compound; space group; case; theory; surface energy relative to the bulk and H2 molecules [J/m²]
SnSi2Ge3; P3m1; (11-20) surface, 8.1 Å film, hydrogen-capped; MACE-MPA-0 (machine-learned potential); 0.181